1. monoclinic HfO2, Hf-site Ti, neutral, 1e20 defects/cm³, axes a < b < c: HSE06 (partly with r2SCAN force constants) + T-matrix and Boltzmann transport (remark: the same calculation in r2SCAN missed its lab check; the host's anharmonic force constants fit less well than usual) lattice thermal conductivity at 300 K (along a) 12.4 W/(m K), lattice thermal conductivity at 300 K (along b) 13.2 W/(m K), lattice thermal conductivity at 300 K (perpendicular to a and b) 10.6 W/(m K)
2. MgO in Fm-3m, Pb on Mg's site, neutral, 1e20 defects/cm³: PBEsol (partly with r2SCAN force constants) + T-matrix and Boltzmann transport (remark: the same calculation in r2SCAN missed its lab check) lattice thermal conductivity at 300 K (free paths limited by boundaries to 20 nm) 15.7 W/(m K), lattice thermal conductivity at 300 K (free paths limited by boundaries to 100 nm) 23.0 W/(m K), lattice thermal conductivity at 300 K (free paths limited by boundaries to 1000 nm) 28.3 W/(m K)
3. α-Al2O3, Al-site Ag, defect charge -2, Ag in a relaxed off-site position, scattering by free carriers excluded, 1e20 defects per cm³, mean over crystal directions: HSE06 (partly with r2SCAN force constants) + T-matrix and Boltzmann transport (remark: the same calculation in r2SCAN missed its lab check on dopants that give free carriers; the defect's scattering is probably a little low; may not be converged in the phonon mesh) lattice thermal conductivity at 300 K (with only the defect's force-constant change) 28.9 W/(m K)
4. rutile SnO2 in P42/mnm, Sn-site Pt, defect charge q = 0, n_def = 1 × 10^20 cm^-3, orientation-averaged: r2SCAN + T-matrix and Boltzmann transport (remark: this method missed its lab check) lattice thermal conductivity at 300 K (with only the defect's mass change) 40.8 W/(m K), lattice thermal conductivity at 300 K (with only the defect's force-constant change) 42.9 W/(m K)
5. w-AlN, O in an interstitial position, defect charge q = 0, n_def = 1 × 10^20 cm^-3, orientation-averaged: r2SCAN + T-matrix and Boltzmann transport (remark: this method missed its lab check) lattice thermal conductivity at 300 K (free paths limited by boundaries to 20 nm) 30.4 W/(m K), lattice thermal conductivity at 300 K (free paths limited by boundaries to 100 nm) 66.7 W/(m K), lattice thermal conductivity at 300 K (free paths limited by boundaries to 1000 nm) 118 W/(m K)
6. BN in F-43m, B-site Ga, zero net charge: r2SCAN + T-matrix and Boltzmann transport (remark: this method missed its lab check) lattice thermal conductivity at 300 K (1e17 defects/cm³) 810 W/(m K), lattice thermal conductivity at 300 K (1e18 defects/cm³) 781 W/(m K), lattice thermal conductivity at 300 K (1e19 defects/cm³) 649 W/(m K), lattice thermal conductivity at 300 K (1e20 defects/cm³) 349 W/(m K), lattice thermal conductivity at 300 K (1e21 defects/cm³) 109 W/(m K)
7. bixbyite In2O3 in Ia-3, W on In's site, C2-symmetric In site, charge +3, no free-carrier scattering, 1e20 defects/cm³: r2SCAN + T-matrix and Boltzmann transport (remark: this method missed its lab check on dopants that give free carriers) lattice thermal conductivity at 300 K (with only the defect's mass change) 12.8 W/(m K)
8. diamond cubic Si, Pb substitutional, electrically neutral, 1x10^20 defects/cc: HSE06 (partly with r2SCAN force constants) + T-matrix and Boltzmann transport (remark: the same calculation in r2SCAN missed its lab check) lattice thermal conductivity at 300 K (with only the defect's mass change) 59.9 W/(m K), lattice thermal conductivity at 300 K (with only the defect's force-constant change) 142 W/(m K)
9. 3C-SiC, Mg in an interstitial position, q = +2, defect density 1×10²⁰ cm⁻³, without phonon-carrier scattering: HSE06 (partly with r2SCAN force constants) + T-matrix and Boltzmann transport (remark: the same calculation in r2SCAN missed its lab check on dopants that give free carriers; the defect's scattering is probably a little low; may not be converged in the phonon mesh) lattice thermal conductivity at 300 K (free paths limited by boundaries to 20 nm) 27.9 W/(m K), lattice thermal conductivity at 300 K (free paths limited by boundaries to 100 nm) 62.6 W/(m K), lattice thermal conductivity at 300 K (free paths limited by boundaries to 1000 nm) 132 W/(m K)
10. cubic diamond (C), B in an interstitial position, neutral charge state with 1 unpaired electron: PBEsol (partly with r2SCAN force constants) + T-matrix and Boltzmann transport (remark: the same calculation in r2SCAN missed its lab check; leaves out scattering by the defect's spin or reorientation; from a small supercell, whose images affect the defect strongly) lattice thermal conductivity at 300 K (1e17 defects/cm³) 2300 W/(m K), lattice thermal conductivity at 300 K (1e18 defects/cm³) 2170 W/(m K), lattice thermal conductivity at 300 K (1e19 defects/cm³) 1540 W/(m K), lattice thermal conductivity at 300 K (1e20 defects/cm³) 636 W/(m K), lattice thermal conductivity at 300 K (1e21 defects/cm³) 220 W/(m K)
11. ZB GaAs, Ga-site C, uncharged, spin moment 1 μB per defect, 1e20 defects per cm³: PBEsol (partly with r2SCAN force constants) + T-matrix and Boltzmann transport (remark: the same calculation in r2SCAN missed its lab check; leaves out scattering by the defect's spin or reorientation; the change in the bonds probably reaches beyond the atoms calculated; from a small supercell, whose images affect the defect strongly) lattice thermal conductivity at 300 K (free paths limited by boundaries to 20 nm) 5.05 W/(m K), lattice thermal conductivity at 300 K (free paths limited by boundaries to 100 nm) 10.0 W/(m K), lattice thermal conductivity at 300 K (free paths limited by boundaries to 1000 nm) 18.1 W/(m K)
12. monoclinic Ga2O3, Ga-site Li, tetrahedral Ga site, -2 charge state, free-carrier scattering neglected, directionally averaged: HSE06 (partly with r2SCAN force constants) + T-matrix and Boltzmann transport (remark: the same calculation in r2SCAN missed its lab check on dopants that give free carriers; the defect's scattering is probably a little low; the change in the bonds probably reaches beyond the atoms calculated) lattice thermal conductivity at 300 K (1e17 defects/cm³) 16.2 W/(m K), lattice thermal conductivity at 300 K (1e18 defects/cm³) 16.2 W/(m K), lattice thermal conductivity at 300 K (1e19 defects/cm³) 16.0 W/(m K), lattice thermal conductivity at 300 K (1e20 defects/cm³) 14.4 W/(m K), lattice thermal conductivity at 300 K (1e21 defects/cm³) 9.11 W/(m K)
13. cubic BAs in F-43m, interstitial H, charge -1, no free-carrier scattering, 1e20 defects/cm³: PBEsol (partly with r2SCAN force constants) + T-matrix and Boltzmann transport (remark: the same calculation in r2SCAN missed its lab check on dopants that give free carriers; from a small supercell, whose images affect the defect strongly) lattice thermal conductivity at 300 K (free paths limited by boundaries to 20 nm) 19.9 W/(m K), lattice thermal conductivity at 300 K (free paths limited by boundaries to 100 nm) 57.5 W/(m K), lattice thermal conductivity at 300 K (free paths limited by boundaries to 1000 nm) 119 W/(m K)
14. zinc-blende InAs in F-43m, B on As's site, charge -2, no free-carrier scattering, 1e20 defects/cm³: r2SCAN + T-matrix and Boltzmann transport (remark: this method missed its lab check on dopants that give free carriers; the host's gap nearly or wholly closes in this functional) lattice thermal conductivity at 300 K (with only the defect's mass change) 21.4 W/(m K)
15. ZnInGaO4 in R3m, In-site Na, ordered host, defect charge -2, defect density 1E20/cm³, carrier scattering of phonons omitted, direction-averaged: r2SCAN + T-matrix and Boltzmann transport (remark: this method missed its lab check on dopants that give free carriers; the defect's scattering is probably a little low; the change in the bonds probably reaches beyond the atoms calculated; the real, disordered material conducts heat much less well) lattice thermal conductivity at 300 K (free paths limited by boundaries to 20 nm) 5.12 W/(m K), lattice thermal conductivity at 300 K (free paths limited by boundaries to 100 nm) 8.80 W/(m K), lattice thermal conductivity at 300 K (free paths limited by boundaries to 1000 nm) 14.7 W/(m K)
16. beta-Si3N4, N-site H, threefold-axis N site (2c), charge state 0, off-site H configuration, defect density 1 × 10^20 cm^-3, isotropic average: HSE06 (partly with r2SCAN force constants) + T-matrix and Boltzmann transport (remark: the same calculation in r2SCAN missed its lab check; this method makes the pure crystal's conductivity far too high; rough, as an atom is too loosely held to be harmonic) lattice thermal conductivity at 300 K (with only the defect's mass change) 191 W/(m K), lattice thermal conductivity at 300 K (with only the defect's force-constant change) 80.0 W/(m K)